formula, case, theory, zero-point energy correction to the adsorption energy before reaction [eV], zero-point vibrational energy (ZPVE) correction to the reaction energy of the product relative to the separated reactants [eV]
otherwise H-covered Si(001) with a (2×1) reconstruction, "reaction AsH2C(CH3)3(g) → AsHC(CH3)3* + H* (dissociative adsorption) at neighbouring atoms of two dimers in one row (bare Si and bare Si), A = 2.36 nm² per surface cell", r2SCAN+rVV10, 0.02, 0.02